Simulation summary

formula  symmetry  case  theory  remark  result
H2S adsorbed on fluorinated monoclinic HfO2(001), with 7.6 bridging F per nm²  -  coverage 0.95 per nm², intact  r2SCAN+rVV10  one of several forms of this termination; the surface is metastable, as it has a lower form  q_ads (Bader, net) 0.10 e; vacuum energy level shift on adsorption -0.36 eV
anti-aligned PtSe2 bilayer in the AbC AcB registry  -  under -4% biaxial strain, stacking listed bottom to top, anions in uppercase  r2SCAN+rVV10  not checked against measurements  calculated Eg 0.94 eV
La-doped wurtzite GaN with La on 33.3% of cation sites  -  (0001) film, equibiaxial strain +1%, one SQS realization, cell contents Ga32La16N48  r2SCAN+rVV10  this method missed its lab check  ordinary component of the high-frequency dielectric tensor, E ⊥ c 6.90; electronic dielectric constant along [0001] 6.82
gaseous Cd(OH)2  -  name: dihydroxocadmium  ωB97M-V//ωB97X-D3(BJ)  not checked against measurements  vertical ionization energy 10.75 eV; adiabatic IP 10.35 eV; electron affinity (vertical) 0.04 eV; adiabatic electron affinity EA_ad 0.66 eV; anion vertical detachment energy 1.53 eV
clean Cu(111)  -  In atom (in C6H15InN; bonded to 2 C, and to 3 Cu of the surface) of reacted (3-dimethylaminopropyl)dimethylindium (split into C6H15InN (on Cu) and CH3 (on Cu)), surface concentration Γ = 1.14 nm⁻²  PBEsol ΔSCF on r2SCAN+rVV10 geometries  not checked against measurements; other products may be lower  core-level In 3d5/2 binding-energy shift (relative to In bonded to 3 C and N in gaseous InMe2(dmp), after adding the adsorbate-free surface's work function) -0.51 eV
gaseous AsI2  -  name: arsenic diiodide  ωB97X-D3(BJ)  -  ω_harm (mode 1 of 3, numbered by increasing wavenumber) 82 1/cm; ω_harm (mode 2 of 3, numbered by increasing wavenumber) 268 1/cm; ω_harm (mode 3 of 3, numbered by increasing wavenumber) 270 1/cm
wurtzite AlN co-doped with Ga (12.5% of cation sites) and Y (12.5% of cation sites)  -  no applied stress, one SQS realization with cell contents Al36Ga6Y6N48  HSE06 hybrid DFT  -  longitudinal acoustic velocity along c (open circuit) 9.15 km/s
CO2 on unpassivated, bare Ru(0001)  -  undissociated, 0.99 molecules/nm²  vdW-DF2  the same calculation in r2SCAN+rVV10 missed its lab check  E_ads (negative for stable adsorption) 0.13 eV
first saddle point on the reaction path for Si–O bond breaking by water with H3PO4 assistance in the water-solvated SiO2 model cluster Si(OSiH3)3-OH  -  3 further explicit waters, etchant at 1 mol/L, associative path; at this point: Si-O forms and 2 H transfers  B3LYP-D4/C-PCM  -  Si–O_LG distance (LG: leaving group) 1.736 Å; imaginary frequency magnitude 505 1/cm; r(Si–O, forming) 1.811 Å; bond angle between the attacking and departing groups 88 deg
a-InGaZnO4 at a low density of 5.24 g/cm³  -  O atom (bonded to 4 In at 2.12 to 2.49 Å), undefected host, quenched structure no. 4  LAK on r2SCAN geometries  such values missed their lab check; a learned potential made the glass  C_Q(¹⁷O) 3.00 MHz
MgPt5P  P4/mmm  r2SCAN-optimized geometry  r2SCAN+SOC  -  a-axis ρ₀λ figure of merit in the constant-mean-free-path approximation 15.8 ×10⁻¹⁶ Ω m²; ρ₀λ product along c (constant mean free path approximation) 17.9 ×10⁻¹⁶ Ω m²; ρ0λ from the directionally averaged conductivity in the constant-mean-free-path approximation 16.5 ×10⁻¹⁶ Ω m²
a-Al2O3 with a surface OH coverage of 7.2 per nm²  -  reaction O-H* + MoCp2H2 → O-MoH2(C5H5)* + CpH (MoCp2H2 = bis(cyclopentadienyl)dihydridomolybdenum) at a full inhibitor layer of acetylacetone (enol) (bound by Hacac + OH* → C5H7O2* + H2O; 3.6 per nm²), less one molecule per cell,, 1.11 nm² supercell  optB88-vdW//r2SCAN+rVV10  not checked against measurements; one patch of a glass that a learned potential made; the separated products may be too high; the slab has a lower form  E(separated products) − E(separated reactants) 1.17 eV